Simulation summary

the gas-phase dissociative ionization e⁻ + Zr(SiMe3)(OMe)3 → Zr(SiMe3)(OMe)2 + OCH3⁺ (rearranged) + 2 e⁻ by B2GP-PLYP-D3(BJ)//ωB97X-D3(BJ) (remark: not checked against measurements) -> thermodynamic threshold energy at 0 K 12.49 eV